DFT results

## a-SiO2 with a surface OH coverage of 4.1 per nm², reaction O-H* + MoOCl4 → O-MoOCl3* + HCl at a full inhibitor layer of ethanol (bound by EtOH + OH* → C2H5O* + H2O; 3.4 per nm²), 1.45 nm² cell, gas at 10 Pa
transition-state theory on rev-vdW-DF2//r2SCAN+rVV10 results
remark: not checked against measurements; one patch of a glass that a learned potential made; the slab has a lower form; with estimated vibrations
log10 of the rate constant from the adsorbed state in s⁻¹ at 400 °C: -1.1

## amorphous Al2O3 with 7.2 OH per nm², reaction SiMe3(OMe) → SiMe3* + OMe* (SiMe3(OMe) = methoxytrimethylsilane), 1.11 nm² cell, gas at 10 Pa
transition-state theory on HSE06-D3(BJ)//r2SCAN+rVV10 results
remark: r2SCAN+rVV10 missed its lab check on sticking probabilities; one patch of a glass that a learned potential made; the slab has a lower form; with estimated vibrations
log10 of the rate constant from the adsorbed state in s⁻¹ at 250 °C: 2.2

## a-HfO2 with a surface OH coverage of 6.7 per nm², reaction O-[C5H13O2Si]* + Hf(NMe2)4 → O-Hf(NMe2)3* + [C5H13O2Si]NMe2* (Hf(NMe2)4 = tetrakis(dimethylamido)hafnium) at a full inhibitor layer of trimethoxy(propyl)silane (bound by Si(nPr)(OMe)3 + H* → SiC5H13O2* + CH4O; 2.5 per nm²), 1.19 nm² cell, gas at 10 Pa
transition-state theory on rev-vdW-DF2//r2SCAN+rVV10 results
remark: not checked against measurements; from a constrained structure, not a true saddle; one patch of a glass that a learned potential made; with estimated vibrations
log10 of the rate constant from the adsorbed state in s⁻¹ at 250 °C: -27.3

## β-Si3N4(0001) with 6.0 OH and 6.0 NH per nm², reaction O-H* + MoO2Br2 → O-MoOBr2(OH)*, 1.50 nm² cell, gas at 10 Pa
transition-state theory on optB88-vdW//r2SCAN+rVV10 results
remark: r2SCAN+rVV10 missed its lab check on sticking probabilities; a lower path may exist; the slab has a lower form; with estimated vibrations
log10 of the rate constant from the adsorbed state in s⁻¹ at 250 °C: 1.6